DFT results

Task: estimate the r2SCAN+D3(BJ) result for AgNCO (Pm, monoclinic) (Pm order with 0% unlike pairs).
Answer: density 4.529 g/cm³ and mean distance to the nearest neighbour 1.486 Å

Q: What does r2SCAN meta-GGA give for davemaoite (CaSiO$_{3}$) (Pm$\bar{3}$m, cubic) (-4.5% uniaxial strain along [001], other dimensions held)?
A: The hole mass (harmonic mean over directions) is 0.875 m_e, the energy relative to the unstrained cell is 27.14 meV/atom and the uniaxial stress, positive in tension is -22.09 GPa.

Q: What does SOGGA11 give for C$_{6}$F$_{4}$I$_{2}$ (P2$_{1}$/c, monoclinic) (at 0.5 GPa)?
A: The computed smallest direct gap is 3.244 eV.

Task: estimate the HSE06+D3 result for PtTiZr$_{2}$S$_{8}$ (P2/m, monoclinic) (+2.4% uniaxial strain along [010]).
Answer: computed smallest direct gap 1.484 eV, energy relative to the unstrained cell 5.176 meV/atom and uniaxial stress, positive in tension 3.343 GPa

Task: estimate the MACE-MPA-0 (machine-learned potential) result for CoMnCsCl$_{6}$ (P312, trigonal).
Answer: volume 31.3 Å³ per atom

Task: estimate the r2SCAN meta-GGA result for 3R β-CuCNS (+0.8% uniaxial strain along [11-20]).
Answer: hole mass (harmonic mean over directions) 0.705 m_e, energy relative to the unstrained cell 0.087 meV/atom and uniaxial stress, positive in tension 0.297 GPa

Task: estimate the r2SCAN meta-GGA result for BaSrW2O8 (I-4).
Answer: volume 15.8 Å³ per atom

Task: estimate the DD-r2SCANH result for C$_{4}$H$_{5}$N$_{3}$O$_{2}$ (P1, triclinic) (-1% uniaxial strain along [010]).
Answer: computed smallest direct gap 5.010 eV

Q: What does r2SCAN meta-GGA give for Mn$_{4}$P$_{3}$ (C2/m, monoclinic)?
A: The lattice constant a is 12.77 Å, the lattice constant b is 3.315 Å, the lattice constant c is 8.930 Å, the density is 5.617 g/cm³, the mean distance to the nearest neighbour is 2.326 Å and the β of the conventional cell is 102.2 °.

Q: What does r2SCAN+SOC give for Al$_{5}$Ti$_{4}$Ru (P4/mmm, tetragonal)?
A: The volume is 15.7 Å³ per atom.

Task: estimate the PET-OMAD-S (machine-learned potential) result for CuCsBr$_{2}$I (I4/mmm, tetragonal) (remark: doubtful: the cell is unstable against strain in DFT).
Answer: elastic constant C11 35.87 GPa, elastic constant C12 5.86 GPa, elastic constant C13 2.54 GPa, elastic constant C33 26.38 GPa and elastic constant C44 5.23 GPa

Q: What does r2SCAN meta-GGA give for ZrSnO$_{3}$ (P4mm, tetragonal) (+1% uniaxial strain along [110], other dimensions held)?
A: The hole mass (harmonic mean over directions) is 0.557 m_e.

Q: What does HSE06 hybrid DFT give for V$_{2}$CO (P6$_{3}$/mmc, hexagonal)?
A: The density of states within about 0.2 eV of the Fermi level is 0.333 states/eV per atom.

Q: What does r2SCAN meta-GGA give for Pt2AgCu3 (P4/mmm)?
A: The density of states within about 0.2 eV of the Fermi level is 0.448 states/eV per atom, the shear modulus (Hill average) is 56.27 GPa, the Young's modulus (Hill average) is 152.6 GPa, the elastic constant C11 is 266.6 GPa, the elastic constant C12 is 120.9 GPa and the elastic constant C13 is 160.5 GPa.

Task: estimate the r2SCAN meta-GGA result for Ni$_{7}$Mo (P$\bar{6}$m2, hexagonal) (+1% biaxial strain in the (0001) plane, other dimensions held).
Answer: density of states within about 0.2 eV of the Fermi level 1.125 states/eV per atom, energy relative to the unstrained cell 3.804 meV/atom and mean in-plane stress, positive in tension 5.305 GPa

Q: What does SevenNet-0 (machine-learned potential) give for Rb3SeO4F (I4/mcm) (remark: without LO-TO splitting)?
A: The highest zone-center phonon is 813 cm⁻¹.

Task: estimate the GW (G0W0 from r2SCAN) result for TiHfCa$_{2}$O$_{6}$ (I4/m, tetragonal) (+0.8% uniaxial strain along [100]).
Answer: computed smallest direct gap 4.871 eV

Q: What does DFT (PBEsol) give for CrRu2ZnCd (Pmmn)?
A: The volume is 14.4 Å³ per atom.

Q: What does MACE-MPA-0 (machine-learned potential) give for PbSc$_{2}$Sb (Cmcm, orthorhombic)?
A: The volume is 25.6 Å³ per atom.

Q: What does PET-OMAD-S (machine-learned potential) give for Al$_{8}$AsP$_{3}$Sb$_{4}$ (C2, monoclinic)?
A: The formation energy is -0.30 eV per atom.

Q: What does optB88-vdW give for TaVSi6C8 (Pm) (-3% uniaxial strain along [100])?
A: The density of states within about 0.4 eV of the Fermi level is 0.244 states/eV per atom, the spin polarisation near the Fermi level is 3.74 % and the largest spin moment on one atom is 0.535 μB.

Task: estimate the HSE06 hybrid DFT result for ZnAg$_{2}$SiSSe$_{3}$ (Cc, monoclinic).
Answer: density 5.102 g/cm³, mean distance to the nearest neighbour 2.330 Å, lattice constant a 10.81 Å, lattice constant b 8.377 Å, lattice constant c 8.310 Å and β of the conventional cell 90.71 °

Q: What does r2SCAN meta-GGA give for Pd5Ag (P4/mmm)?
A: The lattice constant a is 2.779 Å, the lattice constant c is 11.91 Å, the density is 11.55 g/cm³ and the mean distance to the nearest neighbour is 2.767 Å.

Q: What does DFT (PBEsol) give for MnFe3PdCo5 (Pmm2) (remark: doubtful)?
A: The formation energy is 0.07 eV per atom.